Compound  Symmetry  Case  Theory  Remark  Result
(110) MgYPd₂ surface  P4/mmm, No. 123  9.5 Å film  PBEsol  -  N(E) within ~0.2 eV of E_F 0.423 states/eV per atom
WTi₂VO₈  Cmmm, No. 65  -  MACE-MPA-0 (machine-learned potential)  not the ground state  lowest optical-branch frequency at the BZ center (negative for an imaginary mode) -50.82 1/cm
Ca2CuF8  C2/m  -  r²SCAN+SOC  -  magnetic moment per atom 0.09 Bohr magnetons per atom
Mn2Cr3AlSe8  R-3m  neutral Mn vacancy, 28-atom cell  LDA  -  total magnetization of the cell 31 Bohr magnetons; largest on-site spin moment 4.484 Bohr magnetons
Y₃Au₂Ag₃  P31m, No. 157  -  r2SCAN  -  length of lattice vector a 7.469 Å; lattice parameter c 3.749 Å
(10-10) ZrNbMn₄ surface  P-3m1, No. 164  12.5 Å film  r²SCAN+rVV10  doubtful: it includes the strain energy of another functional's geometry  surface energy σ 2.37 J/m²
ordered In₀.₂₅Al₀.₇₅As₀.₂₅Sb₀.₇₅  Pm, No. 6  point defect V_In[0], 32-atom cell  HSE06  -  calculated widest DOS gap near the Fermi level E_F 0.264 eV; calculated energy of the lowest unoccupied state relative to the highest occupied state 0.000 eV
RhZn  Pm-3m  (110) surface, 10.5 Å film  r2SCAN  -  workfunction 4.87 eV
Nb₂Au  P4/nmm, No. 129  -  LDA  -  calculated electronic band gap 0.00 eV
La5AgSn2  I4/mmm  neutral La-on-Sn antisite, 32-atom cell, from the pure elements  LDA  doubtful: it includes the strain energy of another functional's geometry  ΔE_f 2.20 eV
In₃Ga₃STe₅  Cm, No. 8  free-standing 2D crystal, 2 layers  SOGGA  doubtful  VBM depth below vacuum 4.96 eV
Zr₃Pt₄Si₄  Immm, No. 71  -  PBEsol  -  N(E) within ~0.4 eV of E_F 0.344 states/eV per atom